Calculated properties

Calculations on monoclinic ScGaIn₂S₆ [No. 6] (constrained to the ScGaBi₂S₆ lattice) with HSE06 yield a calculated band gap Eg of 2.53 eV.
With r²SCAN, we obtain for trigonal KNaSnF₆ [No. 149] a lowest zone-centre optic mode frequency (negative when imaginary) of 62.37 cm-1, an average electronic part of the relative permittivity of 1.821, a directionally averaged long-wavelength refractive index of 1.349 and a birefringence Δn (ne − no) of -0.015.
With PBEsol, we obtain for orthorhombic Rb₅H₄Cl [No. 71] an elastic Debye temperature θD of 192.5 K.
Calculations on tetragonal Pt₅Au [No. 123] (under 15 GPa pressure) with HSE06 (remark: without LO-TO splitting) yield an ω_max(Γ) of 217 cm-1.
Calculations on rhombohedral YAgSSe [No. 166] with MACE-MPA-0 (machine-learned potential) yield a volume of 23.7 Å3/atom.
With PET-OMat-S (machine-learned potential), we obtain for orthorhombic BaMg₂P₂ [No. 70] a formation enthalpy of -0.89 eV/atom.
With MACE-MPA-0 (machine-learned potential), we obtain for rhombohedral Ba₂PtAl₂ [No. 166] a G_VRH of 6.77 GPa, a Young's modulus (Voigt–Reuss–Hill average) of 17.57 GPa, an elastic constant C11 of 77.21 GPa, an elastic constant C12 of 36.60 GPa, an elastic constant C13 of -1.41 GPa and an elastic constant C33 of 4.24 GPa.
With PBEsol on HSE06 bands + SOC, we obtain for rhombohedral Zn₃S₂Se [No. 160] a one-third of the trace of the electron mobility tensor at 300 K of 473.7 cm²/(V s), a μn (⊥ c, T = 300 K) of 468.9 cm²/(V s), an electron mobility (∥ c, 300 K) of 483.1 cm²/(V s), an average electron mobility μe parallel to the strain plane at 300 K of 468.9 cm²/(V s), a 300 K electron mobility, perpendicular to the plane of strain of 483.1 cm²/(V s) and a hole mobility μh at 300 K (averaged over directions) of 51.19 cm²/(V s).
Calculations on BaFeSeO6 [P312] with PBEsol (remark: doubtful: the gap is so narrow that the bands may be inverted) yield a reciprocal of the direction-averaged inverse hole effective mass of 1.824 m₀.
Calculations on orthorhombic Sr₂Zn₃HgAl₄ [No. 38] with r²SCAN yield a ρ of 5.343 g/cm^3, a nearest-neighbor distance averaged over all atoms of 2.737 Å, an a-axis length of 6.114 Å, a unit-cell parameter b of 6.075 Å, a length of lattice vector c of 11.38 Å and an average distance between Zn and its 5 nearest neighbours of 2.610 Å.
With r²SCAN, we obtain for HfN [P63/mmc] a c-axis resistivity scaling figure of merit (ρ0λ) of 6.140 10⁻¹⁶ Ω m².
Calculations on tetragonal CaPtAu₂ [No. 123] with BLYP (remark: without LO-TO splitting) yield an ω_max(Γ) of 195 cm-1.
Calculations on cubic potassium hexafluorotantalate(V) [No. 225] with r²SCAN+rVV10 (remark: doubtful) yield a me* of 7.49 m₀.
Calculations on tetragonal scandium disilicide [No. 141] (constrained to the YSi₂ lattice) with HSE06 yield a calculated band gap Eg of 0.00 eV.
Calculations on monoclinic ScGaAl₂N₄ [No. 8] with PBEsol yield an a-axis length of 11.74 Å, a unit-cell parameter b of 3.221 Å, a length of lattice vector c of 5.583 Å, a ρ of 4.019 g/cm^3, a nearest-neighbor distance averaged over all atoms of 1.922 Å and a ∠(a, c) of the conventional cell of 118.4 deg.
Calculations on tetragonal BaMgZnGa₂ [No. 119] with PBEsol+D3(BJ) yield a formation enthalpy of -0.36 eV/atom.